formula	symmetry	functional	electron effective mass m* [mₑ]
Cl6CrKMn	#163	r²SCAN+U+rVV10	25.00
Mn2O4Sn	#55	r²SCAN+U	0.30